| Formula | Space group | System | Method | Remark | Result | measured |
|---|---|---|---|---|---|---|
| Ba4As2BrI | R-3m, #166 | - | DFT (r2SCAN) | - | conduction-band effective mass 0.46 m_0 | - |
| Al2CuTi | Imm2, #44 | fixed CoCuAl2 cell | hybrid DFT (HSE06) | without LO-TO splitting | top zone-centre optical mode 517 cm^-1 | - |
| Al3Rh4Ti | I4/mmm, #139 | - | hybrid DFT (HSE06) | - | lowest optical phonon frequency at Γ (imaginary shown as negative) 139.2 cm^-1 | - |
| TlHCl2 | R-3m, #166 | - | BEEF-vdW | - | V/N 35.3 Å3/atom | - |
| Mg3ZnSe4 | Amm2 | +2% biaxial strain in the (010) plane | DFT (r2SCAN) | without LO-TO splitting | top zone-centre optical mode 306 cm^-1 | - |
| Bi2Mg2Ba | I4/mmm, #139 | - | DFT (r2SCAN) | - | ΔEf -0.76 eV per atom | - |
| 4H-SiC | P63mc | +3% biaxial strain in the (10-10) plane | MN12-SX | - | calculated minimum vertical band gap 4.273 eV | unstrained SiC (cubic, F-43m): smallest direct gap 6.0 eV (300 K) |
| Zn3CdS3Te | Cm, #8 | - | hybrid DFT (HSE06) | - | cell length a 15.05 Å; lattice constant b 4.009 Å; unit-cell parameter c 6.997 Å; mass density 4.720 g cm⁻³; mean nearest-neighbour distance 2.436 Å; lattice angle β of the conventional cell 117.5 ° | - |